- gas-phase dissociative ionization e⁻ + Ta(NtBu)(NMe2)3 → Ta(NMe2)3 + NtBu⁺ (rearranged) + 2 e⁻: B2GP-PLYP-D3(BJ)//ωB97X-D3(BJ) (remark: not checked against measurements) thermochemical threshold at 0 K 12.43 eV
- electron-induced heterolytic cleavage InF(NH2) → In(NH2)⁺ + F⁻ in the gas phase: PBE0-D3(BJ)//ωB97X-D3(BJ) (remark: not checked against measurements) thermochemical threshold at 0 K 7.70 eV
- electron-induced ion-pair dissociation of gaseous BF3(NH3) into NH3⁺ and BF3⁻: CCSD(T)//ωB97X-D3(BJ) (remark: not checked against measurements) thermochemical threshold at 0 K 11.60 eV
- the gas-phase dissociative electron attachment e⁻ + H2NCH2CH2NH2 → NH2CHCH2NH2⁻ + H, parent molecule: ethylenediamine: B2GP-PLYP-D3(BJ)//ωB97X-D3(BJ) (remark: not checked against measurements) thermochemical threshold at 0 K 3.96 eV
- gas-phase ion-pair formation e⁻ + Si(tBu)Cl2 → SiCl2⁻ + tBu⁺ + e⁻: r2SCAN-D4//ωB97X-D3(BJ) (remark: not checked against measurements) thermochemical threshold at 0 K 7.13 eV
- the gas-phase dissociative electron attachment e⁻ + HfH(NMe2) → HfH⁻ + NMe2: CCSD(T)//ωB97X-D3(BJ) (remark: not checked against measurements; the spin-orbit correction may lower a closed shell slightly too much) thermochemical threshold at 0 K 3.86 eV
- the gas-phase dissociative ionization e⁻ + HfF2(NMe2) → HfF(NMe2)⁺ + F + 2 e⁻: r2SCAN-D4//ωB97X-D3(BJ) (remark: not checked against measurements) thermochemical threshold at 0 K 13.31 eV
- the gas-phase dissociative electron attachment e⁻ + SnMe3(SMe) → SnMe2(SMe) + CH3⁻: ωB97M-V//ωB97X-D3(BJ) (remark: not checked against measurements) thermochemical threshold at 0 K 2.85 eV
- the gas-phase dissociative ionization e⁻ + AlCl2(NC4H8) → AlCl(NC4H8) + Cl⁺ + 2 e⁻, ligand: pyrrolidino: CCSD(T)//ωB97X-D3(BJ) (remark: not checked against measurements) thermochemical threshold at 0 K 18.01 eV
- gas-phase dissociative electron attachment e⁻ + i-C3F7 → CF3CF⁻ + CF3, parent molecule: heptafluoroisopropyl radical: ωB97M-V//ωB97X-D3(BJ) (remark: not checked against measurements) thermochemical threshold at 0 K 1.93 eV
- gas-phase dissociative electron attachment e⁻ + SiH2(OEt)2 → SiH2(OEt)⁻ + OEt: ωB97M-V//ωB97X-D3(BJ) (remark: not checked against measurements; a structure keeps a stray imaginary mode) thermochemical threshold at 0 K 3.62 eV
- dissociative attachment process e + TiH3Cl → Cl⁻ + TiH3 in the gas phase: B2GP-PLYP-D3(BJ)//ωB97X-D3(BJ) (remark: not checked against measurements) thermochemical threshold at 0 K 0.99 eV
- gas-phase ion-pair formation e⁻ + ZrMe(OMe) → Zr(OMe)⁺ + CH3⁻ + e⁻: CCSD(T)//ωB97X-D3(BJ) (remark: not checked against measurements; a ground state's spin is unsure) thermochemical threshold at 0 K 8.69 eV
- gas-phase dissociative ionization e⁻ + GeH2(vinyl) → GeH(vinyl)⁺ (rearranged) + H + 2 e⁻: PBE0-D3(BJ)//ωB97X-D3(BJ) (remark: not checked against measurements) thermochemical threshold at 0 K 9.51 eV
- gas-phase ion-pair formation e⁻ + InF3(NHMe2) → InF2(NHMe2)⁺ + F⁻ + e⁻: B2GP-PLYP-D3(BJ)//ωB97X-D3(BJ) (remark: not checked against measurements) thermochemical threshold at 0 K 8.68 eV
- gas-phase dissociative ionization e⁻ + InMe(NiPr2) → InMe + NiPr2⁺ (rearranged) + 2 e⁻: ωB97M-V//ωB97X-D3(BJ) (remark: not checked against measurements) thermochemical threshold at 0 K 6.13 eV